The point defect V_Y^0 in YRh4Ga2Al (space group R-3m) (32-atom supercell, referenced to the pure elements) was studied in BEEF-vdW (remark: doubtful: it includes the strain energy of another functional's geometry), where its formation energy equals 2.24 eV.

A neutral Si vacancy (site 1 of 2) in SnGe11Si2 (space group Cm) (42-atom cell, from the pure elements) was studied in DFT (PBEsol) (remark: doubtful), where its formation energy equals 2.15 eV.

The point defect V_Hf^0 (site 1 of 3) in Hf5CuZn4 (space group P4/mmm) (40-atom supercell, referenced to the pure elements) was studied in DFT (r2SCAN), where its formation energy equals 1.98 eV.

The point defect V_Al^0 in MnAu2Al (space group P6_3/mmc) (32-atom supercell, referenced to the pure elements) was studied in hybrid DFT (HSE06) (remark: doubtful: it includes the strain energy of another functional's geometry), where its formation energy equals 1.67 eV.

Within MACE-MPA-0 (machine-learned potential), the point defect B_i^0 in Ta6WC7 (space group P-1) (42-atom supercell, referenced to the pure elements) is found to have a formation energy of 2.60 eV.

The point defect V_Sc^0 (site 2 of 3) in YSc6N7 (space group Immm) (28-atom supercell, referenced to the pure elements) was studied in DFT (PBEsol), where its formation energy equals 10.04 eV.

The point defect V_Cd^0 in Zr5CdPb3 (space group P6_3/mcm) (36-atom supercell, referenced to the pure elements) was studied in OFR2 (remark: doubtful: it includes the strain energy of another functional's geometry), where its formation energy equals 0.93 eV.

The point defect Nb_Ti^0 in TiNb5Al2C4 (space group P-3m1) (48-atom supercell, referenced to the pure elements) was studied in DFT (PBEsol), where its formation energy equals 0.50 eV.

The point defect V_Ge^0 (site 4 of 4) in Ba3Ir4Ge16 (space group Fmmm) (46-atom supercell, referenced to the pure elements) was studied in rev-vdW-DF2 (remark: doubtful: it includes the strain energy of another functional's geometry), where its formation energy equals 1.40 eV.

Within r2SCAN+D3(BJ), the point defect V_Al^0 (site 1 of 7) in ordered In0.125Al0.875P0.25As0.75 (space group R3m) (48-atom supercell, referenced to the pure elements) is found to have a formation energy of 4.71 eV.

The point defect V_Nb^0 in Ba2TiNbO6 (space group Fm-3m) (40-atom supercell, referenced to the pure elements) was studied in PET-MAD-S 1.6 (machine-learned potential), where its formation energy equals 5.49 eV.

The point defect V_Ba^0 (8-fold site) in Ba2AlTe4 (space group P2_1/m) (28-atom supercell, referenced to the pure elements) was studied in DFT (LDA) (remark: doubtful: it includes the strain energy of another functional's geometry), where its formation energy equals 5.95 eV.

Within r2SCAN+rVV10, the point defect V_N^0 (site 2 of 8) in ordered Sc0.375Ga0.125Al0.5N (space group Cm) (32-atom supercell, referenced to the pure elements) is found to have a formation energy of 4.71 eV.

A neutral Ga vacancy (6-fold site) in ZnGa5O8 (space group I-4m2) (28-atom cell, from the pure elements) was studied in DFT (PBEsol) (remark: doubtful: it relaxed to a cell whose proportions differ from the given one's by over 8%), where its formation energy equals 2.28 eV.

The point defect V_Ca^0 in Ca2BiTaO6 (space group R-3) (30-atom supercell, referenced to the pure elements) was studied in GAM (remark: doubtful: it includes the strain energy of another functional's geometry), where its formation energy equals 5.94 eV.

The point defect V_Ga^0 (site 5 of 5) in Ga5Al2As6Sb (space group R3m) (42-atom supercell, referenced to the pure elements) was studied in r2SCAN+D3(BJ) (remark: doubtful: it includes the strain energy of another functional's geometry), where its formation energy equals 3.84 eV.